1. D1a WNi$_{4}$: MACE-MPA-0 (machine-learned potential) E$_{f}$ -0.11 eV atom⁻¹
2. Ta$_{4}$InTe$_{4}$Se$_{4}$ (F$\bar{4}$3m, no. 216): DFT-PBEsol E$_{f}$ -0.55 eV atom⁻¹
3. PbSe (Cmcm, no. 63): DFT (LDA) (remark: doubtful: it includes the strain energy of another functional's geometry) E$_{f}$ -0.46 eV atom⁻¹; vs observed: PbSe (Fm-3m): formation enthalpy -99.5 kJ/mol (298.15 K, recalculated from 473-573 K data, electrochemical cell)
4. InGaAlP$_{3}$ (Cm, no. 8): DFT-PBE (remark: doubtful: it includes the strain energy of another functional's geometry) E$_{f}$ -0.42 eV atom⁻¹
5. HgZnSe$_{2}$ (P3m1, no. 156): DFT-PBE (remark: doubtful: it includes the strain energy of another functional's geometry) E$_{f}$ -0.41 eV atom⁻¹
6. Ga$_{4}$PAs$_{2}$Sb (Cm, no. 8): PET-OMAD-S (machine-learned potential) E$_{f}$ -0.27 eV atom⁻¹
7. Cs$_{6}$ZnSe$_{4}$ (P6$_{3}$mc, no. 186): DFT-PBEsol (remark: doubtful: it includes the strain energy of another functional's geometry) E$_{f}$ -1.24 eV atom⁻¹
8. SnGe3Se4 (P21/m): DFT (LDA) (remark: doubtful: it includes the strain energy of another functional's geometry) E$_{f}$ -0.25 eV atom⁻¹
9. LiBiI4 (Imma): SCAN (remark: doubtful: it includes the strain energy of another functional's geometry) E$_{f}$ -0.90 eV atom⁻¹
10. Bi$_{8}$O$_{8}$TeSe$_{3}$ (C2/m, no. 12): SevenNet-l3i5 (machine-learned potential) E$_{f}$ -0.96 eV atom⁻¹
11. ZnGePAs (R3m): SevenNet-0 (machine-learned potential) E$_{f}$ -0.12 eV atom⁻¹
12. LiAgTaNbTe$_{6}$ (Cm, no. 8): r²SCAN+SOC (remark: doubtful: it includes the strain energy of another functional's geometry) E$_{f}$ -0.42 eV atom⁻¹
13. InGaSe$_{2}$ (P3m1, no. 156), 2D sheet, 1-layer: DFT (LDA) E$_{f}$ -0.47 eV atom⁻¹
14. Si$_{4}$SnGe$_{3}$ (P$\bar{4}$3m, no. 215): PET-OMat-S (machine-learned potential) E$_{f}$ 0.08 eV atom⁻¹
15. CoCu (C2/m, no. 12): MACE-MPA-0 (machine-learned potential) E$_{f}$ 0.15 eV atom⁻¹
16. CsTlMg$_{2}$Cl$_{6}$ (P$\bar{6}$m2, no. 187): DFT-PBE (remark: doubtful: it includes the strain energy of another functional's geometry) E$_{f}$ -1.75 eV atom⁻¹
17. In$_{2}$GaN$_{3}$ (P3m1, no. 156): PET-OMat-S (machine-learned potential) E$_{f}$ -0.08 eV atom⁻¹
18. Janus PtSSe (P3m1), sheet, 1 layer: DFT (LDA) (remark: doubtful: it includes the strain energy of another functional's geometry) E$_{f}$ -0.37 eV atom⁻¹
19. ZnCd3O4 (P-43m): DFT (r2SCAN) (remark: doubtful: it includes the strain energy of another functional's geometry) E$_{f}$ -1.27 eV atom⁻¹
20. SrIn$_{2}$S$_{4}$ (Cccm, no. 66): PET-OMat-S+D3(BJ) (machine-learned potential) E$_{f}$ -1.17 eV atom⁻¹
21. BaSrH3NO6 (P-6): PBE+D3(BJ) E$_{f}$ -1.63 eV atom⁻¹
22. Pt$_{2}$Co$_{2}$Ga$_{3}$Al$_{3}$ (Pm, no. 6): DFT (r2SCAN) (remark: doubtful: it includes the strain energy of another functional's geometry) E$_{f}$ -0.56 eV atom⁻¹
23. MgGeO$_{3}$ (Cm, no. 8): BLYP+D3(BJ) (remark: doubtful: it includes the strain energy of another functional's geometry) E$_{f}$ -2.04 eV atom⁻¹; vs observed: MgGeO3 (phase not stated): formation enthalpy -1208.3 kJ/mol (298 K)
24. InGa3Al2As6 (Pm): r²SCAN+D3(BJ) (remark: doubtful: it includes the strain energy of another functional's geometry) E$_{f}$ -0.47 eV atom⁻¹
25. In2PAs (P3m1): optB88-vdW E$_{f}$ -0.22 eV atom⁻¹
26. KRbLa2Sn4O12 (I4/mmm): vdW-DF (remark: doubtful: it includes the strain energy of another functional's geometry) E$_{f}$ -2.16 eV atom⁻¹
27. ScGaInAlO6 (Cm): DFT (r2SCAN) (remark: doubtful: it includes the strain energy of another functional's geometry) E$_{f}$ -2.72 eV atom⁻¹
28. TiTaRu2 (Fm-3m): r²SCAN+rVV10 (remark: doubtful: it includes the strain energy of another functional's geometry) E$_{f}$ -0.61 eV atom⁻¹
29. Rb₂KAsCl₆ (Fm3̄m): SevenNet-l3i5+D3(BJ) (machine-learned potential) E$_{f}$ -1.60 eV atom⁻¹
30. Ta$_{4}$Si$_{3}$C (Pm$\bar{3}$m, no. 221): DFT-PBEsol (remark: doubtful: it includes the strain energy of another functional's geometry) E$_{f}$ 0.09 eV atom⁻¹
31. TiVO$_{4}$ (Cmmm, no. 65): DFT-PBEsol (remark: doubtful: it includes the strain energy of another functional's geometry) E$_{f}$ -2.86 eV atom⁻¹
32. monoclinic LaBO$_{3}$: PBE+D4 (remark: doubtful: it includes the strain energy of another functional's geometry) E$_{f}$ -3.19 eV atom⁻¹